Computed values

With r²SCAN+D3(BJ)-ATM, we obtain for NiAs-type MgTe (biaxially strained by +1% in the (0001) plane) a low-frequency dielectric constant of 18.1. When unstrained MgTe (β, wurtzite, P63mc) is measured, the static permittivity is 6.1.